{"formula": "monoclinic Br7 S1 Ta3", "sg": "Cm", "case": "uniaxial strain ε = -1.5% along [010]", "xc": "rev-vdW-DF2", "optical reflectivity at a wavelength of 589 nm [%]": 25.70, "refractive index at 589 nm": 2.992, "extinction coefficient κ (λ = 589 nm)": 0.414, "refractive index at 193 nm": 2.612, "extinction coefficient κ (λ = 193 nm)": 1.654}
{"formula": "orthorhombic Pd3 Pt3 W2", "sg": "C222", "xc": "DFT (PBEsol)", "optical reflectivity at a wavelength of 589 nm [%]": 57.96, "refractive index at 589 nm": 4.959, "extinction coefficient κ (λ = 589 nm)": 3.417, "refractive index at 193 nm": 1.075, "extinction coefficient κ (λ = 193 nm)": 2.054, "lowest q = 0 optical phonon frequency ν_opt (minus sign if imaginary) [1/cm]": 73.05}